| Crystal | Symmetry | System | Method | Remark | 200 K lattice thermal conductivity [W/(m·K)] | 400 K lattice thermal conductivity [W/(m·K)] | 600 K lattice thermal conductivity [W/(m·K)] |
|---|---|---|---|---|---|---|---|
| diamond cubic Si | Fd-3m | interstitial Co, charge +1, 2 unpaired electrons, no free-carrier scattering, 1e20 defects/cm³ | r²SCAN + T-matrix and Boltzmann transport | this method missed its lab check on dopants that give free carriers; leaves out scattering by the defect's spin or reorientation | 135 | 69.7 | 47.9 |